Calculated properties

- the aqueous cleavage of the Sn-O bond of Sn(OH)3-OSn(OH)3 (a cluster model of SnO2) by oxalic acid, 3 further explicit waters, etchant at 1 mol/L, a path on which the metal first binds the new group: ωB97M-V/C-PCM//B3LYP-D4 (remark: this method missed its lab check; no saddle was found, so a constrained structure stands in for it; includes the metal's uptake of water; the metal may hold too few waters; forms with a further bridge, which can be much lower, were left out) Gibbs energy of the third transition state relative to the separated reactants (Sn-O breaks, 25 °C) -101.2 kJ/mol
- amorphous In-Ga-Zn-O (In:Ga:Zn = 1:2:1), O atom (bonded to 1 In and 3 Zn; 3.52 Å from the defect) at an O vacancy (charge 0; the missing O was bonded to 2 In, 1 Ga and 1 Zn; nearest metals Zn at 1.7 Å, In at 2.1 Å, In at 2.1 Å, Ga at 2.5 Å and In at 3.3 Å): r²SCAN (remark: such values missed their lab check; a learned potential made the glass) quadrupole coupling C_Q of ¹⁷O 2.42 MHz, field-gradient asymmetry η 0.85
- [Mn(C₂H₄NO₂)₂(H₂O)₂] in water, distorted octahedral, sextet, ligand bound by 2 amine N and 2 carboxyl O; ligand, in any protonation state: glycinate: ωB97M-V/SMD//B3LYP-D4 with no outer waters Wiberg bond order from Mn to the ligand's carboxyl O 0.18, Wiberg bond order from Mn to the ligand's amine N 0.18, Wiberg bond order from Mn to water 0.13
- OH/H-terminated Ge(100)-(2×1) (one of each per dimer, all OH on the same side of the dimer row), band of the Hf-N stretch of N bonded to two C and Hf (mixed with the rock of CH3 bonded to N; symmetric N-C stretch of CH3 bonded to N; 2 modes per cell) at the reacting site after the step O-H* + Hf(NMe2)4 → O-Hf(NMe2)3* + HNMe2, lateral cell size 1.3 nm²: r²SCAN+rVV10 (remark: the product may have lower forms) harmonic wavenumber of the band's lowest mode 508 cm-1, harmonic wavenumber of the band's highest mode 538 cm-1, harmonic wavenumber (as seen by a field normal to the surface) 528 cm-1, harmonic wavenumber (as seen by a field parallel to the surface) 513 cm-1
- wurtzite gallium mononitride [P6₃mc], Fe atom occupying a Ga lattice site next to an Al atom occupying a Ga lattice site, charge 0, spin 5/2, about C1 symmetry, nucleus: Ga with 4 N at 1.94 to 1.95 Å, 3.2 Å from the atom with the most spin, mean of 2 alike: r²SCAN on HSE06 geometries net spin on the atom (in its Voronoi cell) 0.011 electrons
- hydroxylated monoclinic HfO₂(-111) surface bearing 2.3 terminal OH and 2.3 bridging OH per nm², reaction OH* + HCOOH → O2CH* + H2O (surface group's replacement), periodic cell with a 1.31 nm² cross section: rev-vdW-DF2//r²SCAN+rVV10 (remark: not checked against measurements; no saddle was found) overall barrier (largest rise from any state to a later one, desorption included) 0.95 eV
- aqueous [Ce(C₆H₄O₂)₂(H₂O)₄]⁻ ion, dodecahedral, doublet, ligand bound by 4 phenolic O; ligand, in any protonation state: catecholate: B3LYP-D4/C-PCM with 12 explicit outer waters mean bond length from Ce to the ligand's phenolic O 2.458 Å, mean bond length from Ce to water 2.700 Å, number of hydrogen bonds donated to the outer waters 7, number of hydrogen bonds accepted from the outer waters 10
- gas-phase dissociative ionization e⁻ + ScCp2(SiH3) → ScCp2 + SiH3⁺ + 2 e⁻: PBE0-D3(BJ)//ωB97X-D3(BJ) (remark: not checked against measurements) thermochemical threshold energy at 0 K 10.64 eV
- Si–O bond cleavage in SiF₃-OHf(OH)₃ (hafnium silicate cluster model) by HF₂⁻ in aqueous solution, explicit solvation by 3 further H2O, 1 mol dm⁻³ etchant, by an associative mechanism: ωB97M-V/SMD//B3LYP-D4 (remark: this method missed its lab check; includes the metal's uptake of water; the metal may hold too few waters; forms with a further bridge, which can be much lower, were left out) Gibbs energy of the reactant complex relative to the separated reactants (25 °C) -49.8 kJ/mol, Gibbs energy of the first transition state relative to the separated reactants (Si-F forms, 25 °C) -42.5 kJ/mol, Gibbs energy of the first intermediate relative to the separated reactants (adduct, 25 °C) -76.1 kJ/mol, Gibbs energy of the second transition state relative to the separated reactants (Si-F forms and H transfer, 25 °C) -35.4 kJ/mol, Gibbs energy of the second intermediate relative to the separated reactants (adduct, 25 °C) -73.5 kJ/mol, Gibbs energy of the third transition state relative to the separated reactants (2 H transfers, 25 °C) -45.9 kJ/mol
- aqueous conversion of [Zn(C6H5N3)2(H2O)4]²⁺ (octahedral, singlet, ligand bound by 2 ring N, protonated at ring N ×2) to [Zn(C6H5N3)2(H2O)2]²⁺ (tetrahedral, singlet, ligand bound by 2 ring N, protonated at ring N ×2), balanced by liquid water; ligand, in any protonation state: benzotriazole: PBE0-D3(BJ)/SMD//B3LYP-D4 with no outer waters (remark: not checked against measurements) standard Gibbs energy change at 25 °C 5.3 kJ/mol
- AlH2(N(CH3)3) adsorbed on Al/Cu-terminated θ-CuAl2(101): rev-vdW-DF2 shortest bond from adsorbate Al to surface Cu 2.48 Å, shortest bond from adsorbate Al to surface Al 2.77 Å, shortest bond from adsorbate H to surface Al 1.80 Å, Al-N bond length within the adsorbate 2.10 Å, longest C-N bond length within the adsorbate 1.49 Å, longest Al-H bond length within the adsorbate 1.73 Å
- Mo(110) with O occupying threefold hollows at half-monolayer coverage, (2×1), band of the O-H stretch of OH bonded to three Mo (one mode per cell) at the reacting site after the step H2O → OH* + H* (H2O dissociates at a bond to H), lateral cell size 1.1 nm²: r²SCAN+rVV10 (remark: the product may have lower forms) mean length of the stretching bonds 0.969 Å, Cartesian force constant between the bond's two atoms (along the bond) 46.5 eV/Å²
- amorphous In-Ga-Zn-O (In:Ga:Zn = 5:1:6), Zn atom (bonded to 4 O; 3.69 Å from the defect) at an O vacancy with one H 2.6 Å away (charge -1; as H on metal; the missing O was bonded to 2 In and 2 Zn; the metals nearest to the vacant site are In at 1.6 Å, In at 1.9 Å, Zn at 2.6 Å, Zn at 2.7 Å and Zn at 2.9 Å): HSE06 on r²SCAN geometries (remark: such values missed their lab check; a learned potential made the glass; it may ionize in a larger cell; metals trap two of the electrons, and in HSE06 such forms are almost never as stable as charge +1; the sign means little, as η is near 1) quadrupole coupling C_Q of ⁶⁷Zn 16.1 MHz
- the first transition state in the aqueous cleavage of the Si-O bond of Si(CH2OH)(OH)2-OSiH3 (a cluster model of a low-k film or a silane's monolayer) by H3PO4, 3 further explicit waters, etchant at 1 mol/L, associative path; at this point: Si-O forms: B3LYP-D4/C-PCM Si-O distance (bond to the leaving group) 1.697 Å, magnitude of the imaginary frequency 76 cm-1, Si-O distance (forming bond) 2.099 Å, angle between the forming bond and the bond to the leaving group 179 degrees
- amorphous oxide of Ga and Zn in the atomic ratio 2:1, O atom (bonded to 3 Ga and 1 Zn at 1.89 to 2.08 Å), defect-free, melt-quenched sample 5: r²SCAN with semicore states (remark: such values missed their lab check; a learned potential made the glass) quadrupole coupling C_Q of ¹⁷O -1.75 MHz
- reaction Al(CH3CH(CH2)CH3)Cl* → AlCl* + CH3CH(CH2)CH3* on Al/Cu-terminated η2-CuAl(001) (axes b < c < a): harmonic transition-state theory on RPBE//rev-vdW-DF2 (remark: the saddle has no imaginary mode on a rigid slab) log10 of the forward rate constant in s⁻¹ (200 °C) 4.9, log10 of the forward rate constant in s⁻¹ (300 °C) 6.2, log10 of the forward rate constant in s⁻¹ (400 °C) 7.2, log10 of the backward rate constant in s⁻¹ (300 °C, per site at unit coverages) 7.9
- non-crystalline Ga₂O₃, O atom (bonded to 3 Ga; 2.94 Å from the defect) at an O vacancy holding two H (charge +2; as one H on metal and a hydroxyl; the missing O was bonded to 3 Ga; nearest metals Ga at 1.8 Å, Ga at 1.9 Å, Ga at 2.3 Å, Ga at 3.0 Å and Ga at 3.7 Å): r²SCAN (remark: not checked against measurements; a learned potential made the glass; without the cell's charged background, about 0.2 eV higher per unit of positive charge; with the core hole its sign may differ) initial-state O 1s binding-energy shift (relative to its element's mean in the defect-free film) 0.66 eV, initial-state O 1s binding-energy shift (relative to the same atom without the defect) 0.44 eV
- clean TiN(100), ordered monolayer of the carboxylic acid C7H5F9O2 (R-COOH → RCOO* + ½ H2, R = 1H,1H,2H,2H-perfluorohexyl): optB88-vdW on rev-vdW-DF2 geometries (remark: this kind of calculation missed its lab check) packing density with the lowest energy per molecule (out of 2.8, 3.2 and 3.74) 3.74 molecules/nm²
- zinc-blende GaAs [F-43m], Be on Ga's site next to a vacancy of As, charge +1, spin 1/2, about Cs symmetry: DD-PBE0 on HSE06 geometries (remark: this charge is never the stable one) net spin on all the As atoms 0.27 electrons, net spin on all the Be atoms 0.04 electrons, net spin on all the Ga atoms 0.69 electrons
- WO₃ etching by aqueous HF₂⁻ plus NH₄⁺ (cluster WO₂(OH)-OWO₂OH, W-O bond broken), route starting with metal binding of the new group, in 1 M pre-associated etchant with 3 extra explicit solvent waters: LC-ωPBE-D3(BJ)/SMD//B3LYP-D4 (remark: this method missed its lab check; the change with temperature is unreliable; the vibrations don't confirm a saddle; the metal has fewer neighbors than in many solids, so may react far more easily than its film; the metal may hold too few waters; ωB97M-V's barriers on metals are below measured ones; forms with a further bridge, which can be much lower, were left out) log10 of the Eyring rate per bond in s⁻¹ (80 °C, 1 mol/L of preassociated etchant) 5.1
- O/Au(111) with 10.3 O atoms nm⁻² adsorbed on the originally clean surface, removal of one surface atom as AuO(g), lateral cell area of 0.87 nm²: rev-vdW-DF2//r²SCAN+rVV10 (remark: not checked against measurements; a rebuilt layer, which a real surface needn't reach; an upper bound) removal energy (at the easiest site found, with any ligands taken from the surface) 4.45 eV
- CH₃ adsorbed on the Ir(100) surface: rev-vdW-DF2 (remark: this method missed its lab check on binding energies) harmonic free energy of adsorption at 10 Pa (200 °C) -1.13 eV, harmonic free energy of adsorption at 10 Pa (300 °C) -0.88 eV, harmonic free energy of adsorption at 10 Pa (400 °C) -0.64 eV
- baddeleyite (zirconium oxide), Ge atom occupying a Zr lattice site next to a Ge atom occupying a Zr lattice site, charge +1, spin 1/2, about Ci symmetry, nucleus: Zr with 7 O at 2.01 to 2.31 Å, 2.26 Å from the atom with the most spin, mean of 2 alike: PBEsol on HSE06 geometries (remark: the isotropic part is numerically unsure by about 3 MHz; the isotropic part lacks core polarization) isotropic ⁹¹Zr hyperfine coupling a 2.12 MHz
- aqueous cleavage of the Si-Si bond of SiH-Si at a corner of a ten-atom cage cut from silicon and capped with H, as on a (111) face (a cluster model of silicon) by water (helped by H3PO4), explicit solvation by 3 further H2O, 1 mol dm⁻³ etchant, by an associative mechanism: PBE0-D3(BJ)/SMD//B3LYP-D4 (remark: this method missed its lab check; the change with temperature is unreliable) log10 of the Eyring rate per bond in s⁻¹ (80 °C, 1 mol/L of etchant) -12.4, log10 of the Eyring rate per bond in s⁻¹ (160 °C, 1 mol/L of etchant) -9.4
- adsorbed SiHCl₃ on the silicon-terminated (111) surface of C54-phase TiSi₂ already bearing 8.8 bromine adatoms per square nanometer, simulation cell of 1.36 nm² in the surface plane: rev-vdW-DF2 (remark: the surface itself rearranges; the layer has a lower arrangement that the search missed; the search may have missed a lower arrangement of the layer; may include a further rebuilding of the surface; the layer is metastable) net Bader charge on the adsorbate -0.01 e, work function change on adsorption 0.12 eV, highest harmonic wavenumber of the adsorbate 2243 cm-1
- amorphous In-Ga-Zn oxide (In:Ga:Zn = 4:1:1), metal with a share of the trapped electrons at an O vacancy holding one H (charge -1; with two electrons trapped on metals): r²SCAN ΔSCF (remark: not checked against measurements; a learned potential made the glass; most sites may ionize in a larger cell; some sites aren't minima in HSE06; some sites include a lasting rearrangement of the glass; most sites are probably less stable than at charge +1) scatter (1σ) of the core-level Ga 2p binding-energy shift (over 9 sites where that is Ga) 0.21 eV, scatter (1σ) of the core-level In 3d binding-energy shift (over 33 sites where that is In) 0.25 eV
- Mn in place of Ti at the coincidence-lattice heterointerface of C54 TiSi₂(001) and body-centred cubic Ta(110), most stable site, one solute atom per 1.18 nm², matched at 6:15 surface cells, rotated by 10.7°, Ta strained by 1.6% and 0.2%, with a the shortest axis and c the longest: r²SCAN (remark: an idealized interface, with no sites tried inside the Ta) shortest Mn-Si distance from the solute 2.39 Å, shortest Mn-Ta distance from the solute 2.77 Å, shortest Mn-Ti distance from the solute 3.03 Å, Bader charge of the Mn solute 0.17 e, Hirshfeld magnetic moment of the Mn solute 2.41 μB, Voronoi volume of the Mn solute 13.9 Å³
- hydrogen-terminated silicon (110) with one Si-H bond per top-layer atom, etch step (*Si)SiF3 + HF(g) + NH3(g) → *SiH + NH3(g) + SiF4(g) (HF breaking the last Si-Si back bond, with NH3 as the proton's relay; once the site has reacted with 2 HF), periodic slab with a lateral area of 1.25 nm²: HSE06-D3(BJ)//r²SCAN+rVV10 with a ωB97M-V cluster correction (remark: r2SCAN+rVV10 missed its lab check on barriers) activation barrier (from the adsorbed state) 0.51 eV
- the reaction Si3H8* → SiH3SiH2SiH2* + H* on Ni/Si-terminated NiSi(111) precovered with 1.9 (Cp) per nm², 1.54 nm² cell: r²SCAN+rVV10//rev-vdW-DF2 (remark: the same calculation in rev-vdW-DF2 missed its lab check on clean surfaces' barriers; getting through the layer probably has a higher barrier; the clean surface's cell may differ in width; the top lies below the separated reactants or products) energy of the transition state less that on the clean surface, both relative to the gas 0.23 eV
- heavily magnesium-doped InAlP₂ (P-4m2) with 12.5% indium-site substitution (1.4×10²¹ cm⁻³), periodically doped ordered alloy, neutral impurities, r2SCAN cell parameters from before doping, excluding SOC: LAK on r²SCAN geometries (remark: not checked against measurements) shift of the valence band edge on doping (aligned at the host's cores) 0.064 eV, spectral weight kept by the valence band edge 97 %, share of the valence band edge on Mg 0.7 %, shift of the conduction band edge on doping (aligned at the host's cores) 0.114 eV, spectral weight kept by the conduction band edge 99 %, share of the conduction band edge on Mg 1.1 %
- clean (10-10) surface of AlN, reaction Al(CH3)3(g) → Al(CH3)2* + CH3* (dissociative adsorption; Al(CH3)2 goes to the N atom and CH3 to the Al atom) at two top atoms that face each other across a trough (bare Al and bare N), 1.23 nm² slab cell: RPBE//r²SCAN+rVV10 (remark: not checked against measurements) adsorption energy before reaction (negative if bound) -1.69 eV, reaction energy (from the separated reactants to the product) -2.01 eV
- intermediate of the gas-phase ligand exchange Ta(CH3O)5 + SiH3N(CH3)2 → Ta(N(CH3)2)(CH3O)4 + SiH3OCH3, in the singlet state, with the new bonds and those yet to be cleaved: r²SCAN-D4//ωB97X-D3(BJ) (remark: not checked against measurements) enthalpy at 298 K relative to the separated reactants -61.9 kJ/mol